First-principles data

crystal & space group & case & theory & remark & result \\
\hline
HfO2 & Pca21 & interstitial H next to interstitial O, charge -1, at a 3-fold site of O, C1 symmetry, local vibrational mode: the 2nd highest of 3, a bend or wag of H across its bond to O & r2SCAN meta-GGA & - & KE(defect H)/KE(mode) 0.94; KE(defect O)/KE(mode) 0.05 \\
aluminium arsenide (AlAs) & - & complex formed by C incorporated on the As sublattice and Te incorporated on the As sublattice, charge 0, Cs symmetry, local vibrational mode: the 6th highest of 13 found about its light atoms, mostly of atoms other than the defect's C, in a phonon gap & r2SCAN meta-GGA & further local modes may be missing & KE(Al)/KE(mode) for Al at 2.03 Å from defect C (higher ratio of 2 such atoms) 0.19; mode kinetic energy fraction on Al at 2.03 Å from the defect C atom (lower value of 2 such neighbors) 0.14; fraction of the mode's kinetic energy on one Al atom 2.00 Å from the defect C atom 0.07; mode kinetic energy fraction on the larger contributor of 2 nearby As atoms 0.03; normalised kinetic energy distribution (KED) weight of the As atom contributing less to the mode out of 2 nearby 0.02 \\
rhombohedral LaAlO3 & R-3c & Hf on Al's site next to interstitial H, charge +1, C1 symmetry, local vibrational mode: the 3rd highest of 4 & r2SCAN meta-GGA & may depend on the cell's size and k-points & fraction of the mode's kinetic energy on one O atom 1.54 Å from the defect H atom 0.02; angle between the c axis and the displacement of the defect H atom 74 degrees \\
cubic yttrium sesquioxide & - & complex formed by Si incorporated on the Y sublattice and Zr incorporated on the Y sublattice, charge -1, C1 symmetry, local vibrational mode: the highest of 2 found about its light atoms, mainly a stretch of O-Si & r2SCAN meta-GGA & - & fraction of the mode's kinetic energy on one O atom 1.71 Å from the defect Si atom 0.63; KE(defect Si)/KE(mode) 0.28; angle between ⟨100⟩ and the displacement of the defect Si atom 25 degrees \\
gallium mononitride (GaN) & - & complex formed by B incorporated on the Ga sublattice and B incorporated on the Ga sublattice, charge +1, C1 symmetry, local vibrational mode: the 9th highest of 13 found about its light atoms, in a phonon gap & r2SCAN meta-GGA & further local modes may be missing & fraction of the mode's kinetic energy on one N atom 1.60 Å from the defect B atom 0.21; modal KE fraction on the defect B with the larger d_min(B–N) 0.18; fraction of the mode's kinetic energy on one N atom 1.66 Å from the defect B atom 0.12; KE(N)/KE(mode) for N at 1.65 Å from defect B (higher ratio of 2 such atoms) 0.12; mode kinetic energy fraction on N at 1.65 Å from the defect B atom (lower value of 2 such neighbors) 0.10; fraction of the mode's kinetic energy on one N atom 1.52 Å from the defect B atom 0.03 \\
4H-carborundum & - & complex formed by Cl incorporated on the C sublattice and P incorporated on the Si sublattice, 4H polytype, charge 0, Cs symmetry, local vibrational mode: the highest of 3, mostly of atoms other than the defect's P, in a phonon gap & r2SCAN meta-GGA & - & mode KE fraction on one C at 1.81 Å from defect P (higher of 2 values) 0.61; squared amplitude of the normalized mass-weighted eigenvector on a Si atom 2.48 Å from the defect P 0.11; lower of the kinetic energy distribution (KED) fractions for the 2 carbon atoms 1.81 Å from the defect's phosphorus 0.04; KE(defect P)/KE(mode) 0.03 \\
A-lanthanum sesquioxide & - & complex formed by Al incorporated on the La sublattice and Al incorporated on the La sublattice, charge 0, Ci but nearly C2h symmetry, local vibrational mode: the 4th highest of 7 & r2SCAN meta-GGA & - & KE(Al)/KE(mode) for one of the defect's two Al atoms 0.23; proportion of the vibrational mode's kinetic energy carried by the other atom of the defect's Al pair 0.23; KE(O)/KE(mode) for O at 1.81 Å from defect Al (higher ratio of 2 such atoms) 0.15; mode kinetic energy fraction on O at 1.81 Å from the defect Al atom (lower value of 2 such neighbors) 0.14; fractional contribution to the mode's kinetic energy from the largest contributor of 4 oxygen atoms 1.77 Å from the defect's aluminum 0.06; proportion of the vibrational mode's kinetic energy carried by an O neighbour 1.77 Å away from the Al of the defect (2nd greatest share of 4 such neighbours) 0.06 \\
indium monophosphide (InP) & - & complex formed by a P-on-In antisite defect and a P-on-In antisite defect, charge -2, C1 symmetry, local vibrational mode: the 8th highest of 10 found about its light atoms, mostly of atoms other than the defect's P and P, in a phonon gap & r2SCAN meta-GGA & further local modes may be missing & modal kinetic energy fraction (one P at 2.17 Å from the defect P) 0.35; kinetic energy distribution (KED) fraction for one phosphorus atom in the vicinity of the defect 0.11; modal kinetic energy fraction (one P at 2.25 Å from the defect P) 0.10; modal kinetic energy fraction (one P at 2.22 Å from the defect P) 0.07; proportion of the vibrational mode's kinetic energy carried by the other atom of the defect's P pair 0.06; KE(P)/KE(mode) for one of the defect's two P atoms 0.04 \\
monoclinic gallium sesquioxide & - & complex formed by C incorporated on the O sublattice and Si incorporated on the Ga sublattice, charge 0, at a 3-fold site of O and a 4-fold site of Ga, C1 symmetry, local vibrational mode: the 4th highest of 4 & r2SCAN meta-GGA & may lie within the host's longitudinal optical band & KE(O)/KE(mode) for O at 1.67 Å from defect Si (higher ratio of 2 such atoms) 0.39; KE(defect Si)/KE(mode) 0.24; mode kinetic energy fraction on O at 1.67 Å from the defect Si atom (lower value of 2 such neighbors) 0.12; KE(defect C)/KE(mode) 0.09; fraction of the mode's kinetic energy on one O atom 1.69 Å from the defect Si atom 0.02 \\
cadmium(II) telluride (CdTe) & - & complex formed by P incorporated on the Te sublattice and a H interstitial, charge 0, C3v symmetry, local vibrational mode: the highest of 4, mainly a stretch of P-H & r2SCAN meta-GGA & the structure may be metastable in r2SCAN & KE(defect H)/KE(mode) 0.97; KE(defect P)/KE(mode) 0.03; angle between ⟨111⟩ and the displacement of the defect H atom 0 degrees \\
tungstenite (tungsten(IV) sulfide) & P63/mmc & N incorporated on the S sublattice, 2H polytype, at the measured lattice, charge 0, C3v symmetry, local vibrational mode: the 3rd highest of 3, mostly of atoms other than the defect's N, in a phonon gap & r2SCAN meta-GGA & - & largest single-atom fractional contribution to the mode kinetic energy among the 3 W neighbors 2.01 Å away from the N of the defect 0.28; fraction of the mode's kinetic energy on a W atom 2.01 Å from the defect's N atom (2nd largest fraction among 3 such atoms) 0.27; 3rd largest fractional contribution to the mode kinetic energy among the 3 W neighbors 2.01 Å away from the N of the defect 0.23 \\
gallium monoarsenide (GaAs) & - & complex formed by B incorporated on the Ga sublattice and Cu incorporated on the Ga sublattice, charge -1, Cs symmetry, local vibrational mode: the 2nd highest of 3 & r2SCAN meta-GGA & - & KE(defect B)/KE(mode) 0.94; fraction of the mode's kinetic energy on one As atom 2.17 Å from the defect B atom 0.03; angle between ⟨100⟩ and the displacement of the defect B atom 17 degrees \\